Computed values

When monoclinic sodium titanium sulfide (Na₂TiS₃) [C2/m, no. 12] is calculated with r²SCAN+rVV10, the reaction energy for loss of solid sulfur is 1.31 eV per S atom and the first-stage gravimetric sulfur release capacity is 5.6 %.
When orthorhombic radium barium titanium sulfide (Ra₂BaTiS₅) [Fmmm, no. 69] is calculated with r²SCAN+rVV10, the reaction energy for loss of solid sulfur is 2.12 eV per S atom and the first-stage gravimetric sulfur release capacity is 1.8 %.
When trigonal MgAl₃GeS₅ [P-3m1, no. 164] is calculated with DFT (r2SCAN) (remark: the crystal is unstable), the reaction energy for loss of solid sulfur is 1.68 eV per S atom.
When orthorhombic lanthanum tin sulfide (La₂SnS₅) [Pbam, no. 55] is calculated with r²SCAN+rVV10, the reaction energy for loss of solid sulfur is 0.86 eV per S atom and the first-stage gravimetric sulfur release capacity is 5.8 %.